First-principles data

formula & symmetry & functional & calculated density [g/cm3] & formation energy with respect to competing phases [meV atom⁻¹] & atomisation energy per atom [eV atom⁻¹] & electronic DOS g(E$_F$) [per eV per atom] \\
\hline
PdScTe3 & R-3 & r²SCAN+rVV10 & 6.63 & 161 & 3.97 & 0.71 \\